Simulation summary

Formula & Space group & System & Method & Remark & top zone-centre optical mode [cm⁻¹] \\
\hline
K$_{3}$Ta$_{2}$NbO$_{9}$ & P4/mmm & [100]–[001] shear strain: +2.25% & GGA-PBEsol & without LO-TO splitting & 827 \\
InBSb$_{2}$ & P3m1 & - & GGA-PBEsol & without LO-TO splitting & 512 \\